Calculated properties

crystal	case	method	remark	electronic energy of the post-reaction complex with respect to the separated reactants [kJ mol⁻¹]
aqueous cleavage of the Si-O bond of Si(OH)3-OH by water (helped by F⁻)	3 further explicit waters, etchant at 1 mol/L, associative path	ωB97M-V/SMD//B3LYP-D4	this method missed its lab check	-61.2
the aqueous cleavage of the Si-O bond of SiF-O at a bridgehead of the cage Si(OSiH2O)3SiH (a cluster model of SiO2) by HF	3 further explicit waters, etchant at 1 mol/L, associative path	ωB97M-V/SMD//B3LYP-D4	this method missed its lab check	-44.7